- α-alumina (space group R-3c, rhombohedral), defect pair of substitutional F on the O site and substitutional Y on the Al site (F_O–Y_Al), ground-state structure at each charge state q: r2SCAN meta-GGA (remark: not checked against measurements) lowest principal value of the elastic dipole (positive if it expands the crystal) (charge +1, Fermi level at the valence band top) 19.5 eV, middle principal value of the elastic dipole (positive if it expands the crystal) (charge +1, Fermi level at the valence band top) 23.3 eV, highest principal value of the elastic dipole (positive if it expands the crystal) (charge +1, Fermi level at the valence band top) 25.7 eV